trigonal GeAtBr [No. 156] / r2SCAN+rVV10 / VB1–VB2 splitting 0.46 eV
monoclinic C₈H₇FO₂ [No. 14] / r2SCAN+rVV10 / VB1–VB2 splitting 0.00 eV
monoclinic In₂SiTe₆ [No. 15] / r2SCAN+rVV10 / VB1–VB2 splitting 0.11 eV
Ba2TaO3N [Immm] / r2SCAN / VB1–VB2 splitting 0.67 eV
monoclinic C₁₀H₁₀AuClN₂S₂ [No. 15] / r2SCAN+rVV10 / VB1–VB2 splitting 0.00 eV
Ba4ZrTi3O12 [I4mm] / r2SCAN / VB1–VB2 splitting 0.10 eV
PaICl6 [P-1] / r2SCAN+rVV10 / VB1–VB2 splitting 0.08 eV
Ba2InSbO6 [Fm-3m] / r2SCAN / VB1–VB2 splitting 0.00 eV
CsMgF3 [Pm-3m] / r2SCAN / VB1–VB2 splitting 0.00 eV
orthorhombic K₂Se₃ (potassium triselenide) [No. 36] / r2SCAN+rVV10 / VB1–VB2 splitting 0.11 eV
rhombohedral CeCdPN [No. 166] / r2SCAN / VB1–VB2 splitting 0.00 eV
K2AgCuCl4 [Imma] / r2SCAN+rVV10 / VB1–VB2 splitting 0.00 eV